{"formula": "Lu3Ga5O12", "sg": "Ia-3d", "xc": "HSE06 with spin-orbit coupling where it matters, over all directions", "average electron effective mass [m0]": 0.33}
{"formula": "tetragonal CuBe2GaS4", "sg": "I-42m, tetragonal", "xc": "r2SCAN, without spin-orbit coupling, over all directions", "average electron effective mass [m0]": 0.63}
{"formula": "Zn3WN4", "sg": "Pmn21", "xc": "r2SCAN, without spin-orbit coupling, over all directions", "average electron effective mass [m0]": 1.20}
{"formula": "B3 BeTe", "case": "carriers: electrons", "xc": "HSE06 with spin-orbit coupling where it matters, over all directions", "average electron effective mass [m0]": 0.37}
{"formula": "orthorhombic CsCuSe", "sg": "Pmma, orthorhombic", "xc": "r2SCAN, without spin-orbit coupling, over all directions", "average electron effective mass [m0]": 0.37}
{"formula": "tetragonal Ag2ZnSiO4", "sg": "I-4, tetragonal", "xc": "HSE06 with spin-orbit coupling where it matters, over all directions", "average electron effective mass [m0]": 0.36}
{"formula": "monoclinic InTa3O9", "sg": "C2/c, monoclinic", "xc": "HSE06 with spin-orbit coupling where it matters, over all directions", "average electron effective mass [m0]": 2.30}
{"formula": "monoclinic Zn3Al2Se6", "sg": "C2, monoclinic", "xc": "DFT (r2SCAN)", "average electron effective mass [m0]": 0.18}
{"formula": "monoclinic Ag2Al2SeS3", "sg": "C2, monoclinic", "xc": "r2SCAN+rVV10", "average electron effective mass [m0]": 0.23}
{"formula": "CuHg2GaS4", "sg": "I-4", "xc": "r2SCAN, without spin-orbit coupling, over all directions", "average electron effective mass [m0]": 0.06}
{"formula": "tetragonal ZnBeO2", "sg": "I-42d, tetragonal", "xc": "r2SCAN+rVV10", "average electron effective mass [m0]": 0.39}
{"formula": "orthorhombic Mg2CdS3", "sg": "Fdd2, orthorhombic", "xc": "r2SCAN, without spin-orbit coupling, over all directions", "average electron effective mass [m0]": 0.27}